Computed values

LiBeSb(213̄0) surface (space group P6₃mc) / r2SCAN+rVV10 / surface energy 0.9 J/m2
Mo6OsGe (space group Pm-3), (201) surface / r²SCAN / surface energy 2.7 J/m2
CdSnI₆(112̄6) surface (space group R3) / r2SCAN+rVV10 / surface energy 0.2 J/m2
Ca₂PtInGaAs₃(202̄3) surface (space group P6̄m2) / r2SCAN+rVV10 / surface energy 1.0 J/m2
ScSbTe3 (space group R3m), (01-18) surface / r2SCAN+rVV10 / surface energy 0.5 J/m2
Mg₂IrSn(101̄1) surface (space group P6₃/mmc) / r²SCAN / surface energy 1.2 J/m2
LaThGe₂MoN₇(311) surface (space group Cmm2) / r²SCAN (remark: may be polar) / surface energy 1.4 J/m2
Cu₃Si₂(011̄5) surface (space group R3̄m) / r²SCAN / surface energy 0.8 J/m2
PdSiS₃(100) surface (space group C2/m) / r2SCAN+rVV10 / surface energy 0.2 J/m2
In₂Al₃BiSb₄(112̄0) surface (space group R3m) / r2SCAN+rVV10 / surface energy 0.6 J/m2
Cu3Ta7O19 (space group P-1), (10-1) surface / r2SCAN+U (remark: perhaps lowered by a distortion) / surface energy 1.3 J/m2
Tl3BSe3 (space group P63/m), (11-20) surface / r²SCAN / surface energy 0.0 J/m2
Li4NbO4 (space group I4/m), (001) surface / r²SCAN / surface energy 0.6 J/m2
Fe₃Co₂Ir₃(103) surface (space group P4/mmm) / r²SCAN / surface energy 2.5 J/m2
Dy₃GaSn₄(112̄0) surface (space group P6̄) / r²SCAN / surface energy 0.8 J/m2
Zn₃Ga₄N₆(001) surface (space group Pnnm) / r²SCAN / surface energy 1.7 J/m2
Ta₇Mo₂Ga₃(001) surface (space group P4₂/mmc) / r²SCAN / surface energy 2.5 J/m2
ZnBe₃Te₄(321) surface (space group I4̄3m) / r²SCAN (remark: perhaps lowered by a distortion) / surface energy 0.6 J/m2
pseudowollastonite-type SrGeO3 (space group C2/c), (100) surface / r²SCAN / surface energy 0.8 J/m2
LiCaO(001) surface (space group P4/nmm) / r²SCAN / surface energy 0.5 J/m2
ZnSc6N4 (space group I4/mmm), (001) surface / r²SCAN / surface energy 1.3 J/m2
Mg₂Hf₃N₄(0001) surface (space group R3̄m) / r²SCAN / surface energy 1.0 J/m2
AgTe(311) surface (space group Fm3̄m) / r2SCAN+rVV10 / surface energy 0.5 J/m2
AlCr₂Te₄(211) surface (space group Fd3̄m) / r²SCAN / surface energy 0.5 J/m2